Calculated properties

formula  system  theory  Bader charge of the reacting V atom at the transition state [e]  Bader charge of the reacting Cl atom at the transition state [e]
α-cristobalite SiO$_2$(101) with 4.9 Q3 silanols (single Si-OH) per nm²  reaction O-VCl3* + H2O + H2O → O-VCl2(OH)* + HCl + H2O (co-reactant's ligand exchange; following O-H* + VCl4 → O-VCl3* + HCl; the grafted V is bonded to one O and one OH of the surface), slab model with a 1.63 nm² lateral cell  r²SCAN+rVV10  2.04  -0.49